| formula | symmetry | case | lab value | method | result |
|---|---|---|---|---|---|
| trigonal Y$_2$CN$_2$O$_2$ | P$\bar{3}$m1, trigonal | +3% biaxial strain in the (0001) plane, other dimensions held | - | r2SCAN | elastic strain energy 19.59 meV/atom; mean biaxial stress (tension positive) 7.341 GPa |
| NbMo | Cmmm | - | Nb0.5Mo0.5 (alloy, bcc, Im-3m): Debye temperature = 380 K (calorimetric) | PBEsol | polycrystalline longitudinal elastic wave velocity v$_l$ 5.968 km/s; shear sound speed (polycrystalline) 2.935 km/s; Debye temperature derived from elastic moduli 387.1 K |
| monoclinic SrH$_2$PbO$_2$BrCl | Cm, monoclinic | +2% uniaxial strain along [100] | - | r2SCAN | a-axis length 11.67 Å; b-axis length 4.009 Å; lattice parameter c 7.291 Å; theoretical density 4.866 g/cc; average nearest-neighbor distance 1.781 Å; smallest first-neighbour distance of strontium 2.486 Å |
| tetragonal ordered Sr$_{0.5}$Ca$_{0.5}$TiN$_2$ | P4mm, tetragonal | - | - | r2SCAN | a-axis length 3.839 Å; lattice parameter c 7.621 Å; theoretical density 4.132 g/cc; average nearest-neighbor distance 2.047 Å |